Calculated properties

the study of adsorption in HSE06+D4 (starting from r2SCAN's structures) predicts that the (201) facet of tetragonal Tb₂Pd₂In intermetallic (P4/mbm) has a HSE06-D4 E_ad of H of -0.62 eV, a HSE06-D4 E_ad of S of -2.62 eV and an E_ads(H) − E_ads(S) (HSE06+D4) of 2.00 eV.
the study of adsorption in HSE06+D4 (starting from r2SCAN's structures) gives the (11-20) surface of CuGePS (R3m) a HSE06-D4 E_ad of H of -0.20 eV.
the study of adsorption in HSE06+D4 (starting from r2SCAN's structures) gives the (201) facet of orthorhombic rhodium aluminum arsenide (Rh₅Al₂As) (Pbam) a HSE06-D4 E_ad of H of -0.99 eV, a CO adsorption energy (HSE06+D4) of -2.44 eV and an E_ads(H) − E_ads(CO) (HSE06+D4) of 1.45 eV.
the study of adsorption in HSE06+D4 (starting from r2SCAN's structures) predicts that the (100) facet of orthorhombic Cs2 O8 P2 Ti1 (Pnma) has a HSE06-D4 E_ad of H of 0.26 eV.